Computed values

CuNi2Zr (space group Pmmn, #59); DFT (r2SCAN); PDOS(E_F) of zirconium 4d orbitals per eV per atom of Zr 0.61; PDOS(E_F) of nickel 3d orbitals per eV per atom of Ni 0.37; PDOS(E_F) of copper 3d orbitals per eV per atom of Cu 0.13
TaW7 (space group R-3m); DFT (r2SCAN); real part of the dielectric function at 633 nm 0.46; imaginary dielectric function ε_2(633 nm) 25
C19H10AuClF4NPS (space group P-1, #2); r²SCAN+rVV10; EFG tensor eigenvalue V_zz for S 17.2 ×10²¹ V/m²; asymmetry parameter of the electric field gradient at S 0.60; absolute value of eQV_zz/h at the sulfur nucleus 28.8 MHz; frequency of the uppermost S NQR line 15.3 MHz; EFG tensor eigenvalue V_zz for Cl 15.5 ×10²¹ V/m²; asymmetry parameter of the electric field gradient at Cl 0.06
Tl2PbHgBr6 (space group R3); r²SCAN+rVV10; average Bader volume of Tl 35.4 Å³; average Bader volume of Pb 24.7 Å³; average Bader volume of Hg 21.1 Å³; average Bader volume of Br 38.4 Å³
CrMoB2 (space group I41md, #109); DFT (r2SCAN); average Bader volume of Mo 12.4 Å³; average Bader volume of Cr 9.0 Å³; average Bader volume of B 8.1 Å³
InHo3S6 (space group Pnnm, #58); hybrid DFT (HSE06) (remark: 4f levels left out); calculated band gap 1.81 eV
PtTeS (space group P3m1, #156); r²SCAN+rVV10; PDOS(E_F) of platinum 5d orbitals per eV per atom of Pt 0.20; PDOS(E_F) of tellurium 5s orbitals per eV per atom of Te 0.015; PDOS(E_F) of tellurium 5p orbitals per eV per atom of Te 0.26; PDOS(E_F) of sulfur 3p orbitals per eV per atom of S 0.14
Au2Pd3Sc (space group Cmmm, #65); DFT (r2SCAN); minimum Pd–Au interatomic distance 2.81 angstrom; minimum Sc–Pd interatomic distance 2.81 angstrom
BiBa5I5 (space group C2/m, #12); r²SCAN+rVV10; PDOS(E_F) of barium 5d orbitals per eV per atom of Ba 0.83; PDOS(E_F) of bismuth 6s orbitals per eV per atom of Bi 0.002; PDOS(E_F) of bismuth 6p orbitals per eV per atom of Bi 0.072; PDOS(E_F) of iodine 5p orbitals per eV per atom of I 0.032
Fe4OF7 (space group P21, #4); r²SCAN+U; cell volume per atom 11.9 Å³ per atom
C12H16FNO4 (space group P-1, #2); DFT (r2SCAN); r²SCAN energy gap without spin-orbit interaction 3.83 eV
Al2ZnCu (space group R-3m, #166); DFT (r2SCAN); DOS at E_F 0.26 per eV per atom